formula  theory  remark  dielectric constant (electronic part)  static dielectric constant (electronic + ionic)
amorphous B$_{0.65}$Na$_{0.35}$O$_{1.15}$  r²SCAN+rVV10  a learned potential made the glass  2.27  6.01